Relaxed structures from a DFT study of the reaction Ti(N(CH3)2)2Cl2* → Ti(CH3NCH2)(N(CH3)2)Cl2* + H* on Al-terminated γ-TiAl(110) precovered with 6.6 H per nm²

They can include metastable forms and reference structures, such as a clean host or a free molecule. Learned potentials proposed many of the starting structures, and made any amorphous part.

A slab (Al48H9Ti36), relaxed in rev-vdW-DF2 with the first 48 atoms held:
93
Lattice="12.1905 0 0 -4.0635 11.2331 0 0 0 25" pbc="T T F"
Al 0 1.404 6
Al 4.064 1.404 6
Al 8.127 1.404 6
Al 0 4.212 6
Al 4.064 4.212 6
Al 8.127 4.212 6
Al 0 7.021 6
Al 4.064 7.021 6
Al 8.127 7.021 6
Al 0 9.829 6
Al 4.064 9.829 6
Al 8.127 9.829 6
Ti 2.032 0 7.404
Ti 6.095 0 7.404
Ti 10.159 0 7.404
Ti 2.032 2.808 7.404
Ti 6.095 2.808 7.404
Ti 10.159 2.808 7.404
Ti -2.032 5.617 7.404
Ti 2.032 5.617 7.404
Ti 6.095 5.617 7.404
Ti -2.032 8.425 7.404
Ti 2.032 8.425 7.404
Ti 6.095 8.425 7.404
Al 0 1.404 8.808
Al 4.064 1.404 8.808
Al 8.127 1.404 8.808
Al 0 4.212 8.808
Al 4.064 4.212 8.808
Al 8.127 4.212 8.808
Al 0 7.021 8.808
Al 4.064 7.021 8.808
Al 8.127 7.021 8.808
Al 0 9.829 8.808
Al 4.064 9.829 8.808
Al 8.127 9.829 8.808
Ti 2.032 0 10.212
Ti 6.095 0 10.212
Ti 10.159 0 10.212
Ti 2.032 2.808 10.212
Ti 6.095 2.808 10.212
Ti 10.159 2.808 10.212
Ti -2.032 5.617 10.212
Ti 2.032 5.617 10.212
Ti 6.095 5.617 10.212
Ti -2.032 8.425 10.212
Ti 2.032 8.425 10.212
Ti 6.095 8.425 10.212
Al 0.022 1.401 11.603
Al 4.047 1.44 11.617
Al 8.12 1.378 11.629
Al -0.025 4.208 11.601
Al 4.068 4.242 11.644
Al 8.149 4.183 11.612
Al -0.031 7.027 11.597
Al 8.156 7.015 11.6
Al -0.006 9.845 11.597
Al 4.057 9.813 11.641
Al 8.139 9.831 11.596
Al 4.065 7.016 11.652
Ti 2.052 0.021 13.039
Ti 10.194 2.718 13.04
Ti 10.152 5.587 13.015
Ti -2.029 8.472 13.029
Ti 6.02 0.007 13.077
Ti 6.11 2.815 13.083
Ti 1.981 2.887 13.057
Ti 1.904 5.65 13.079
Ti 6.229 5.611 13.098
Ti 1.937 8.428 13.076
Ti 6.187 8.401 13.072
Ti 6.153 11.186 13.051
Al 8.146 1.322 14.307
H 10.44 1.34 14.338
Al 4.048 4.305 14.3
Al 4.062 7.019 14.297
Al 4.062 9.789 14.306
Al 8.184 9.84 14.347
H -2.03 9.858 14.308
Al 0.119 1.391 14.365
H 5.766 1.42 14.36
Al 3.914 1.491 14.367
Al 8.317 4.132 14.377
Al -0.172 4.197 14.379
H 6.477 4.195 14.375
H 1.671 4.254 14.362
Al -0.21 7.035 14.383
H 1.621 7.041 14.366
H 6.513 7.019 14.372
Al 8.34 7.02 14.386
H 1.833 9.835 14.369
H 6.268 9.804 14.359
Al -0.061 9.861 14.358
